formula	space group	theory	remark	result	expt.
Ni9H	P-3m1	r2SCAN	the magnetic order is undecided	net magnetic moment 0.59 μB per atom	-
sulphohalite (Na6S2O8ClF)	-	r2SCAN	-	shear modulus 29.9 GPa; Young's modulus 74 GPa	-
V2OI2	I4/mmm	r2SCAN+rVV10	-	calculated band gap 0.68 eV	-
CsScS2	R-3m	PBE	-	volume 26.2 Å³ per atom	-
AuGd2Ge6	C2/m	r2SCAN	-	largest atomic moment 7.09 μB; magnetisation 0.00 T; size of the spin polarisation at Fermi level 0.0 %; lead of parallel spins over the best other order -7 meV per magnetic atom	-
LuCd3	Cmcm	r2SCAN	-	density 9.47 g/cm³; energy above competing phases -24 meV/atom; cohesive energy 2.14 eV/atom; states at Fermi level 0.38 per eV per atom	-
SnHg3Se2F6	P-3m1	r2SCAN+rVV10	-	formation energy -1.69 eV per atom	-
AlPd2Lu	P6_3/mmc	r2SCAN	-	formation energy -0.96 eV per atom	-
Lu2BiO2	I4/mmm	HSE06	-	calculated band gap 0.00 eV	band gap = 0 eV (ThCr2Si2 type, a metal, no gap)
FeCoF6	P2_1/c	r2SCAN+U	-	calculated least direct gap 2.47 eV	-
AsTeI	C2/m	r2SCAN+rVV10	-	density 5.71 g/cm³; cohesive energy 2.46 eV/atom	-
ScSr2O3Cl	P4/nmm	r2SCAN+rVV10	-	shear modulus 50 GPa; Young's modulus 126 GPa	-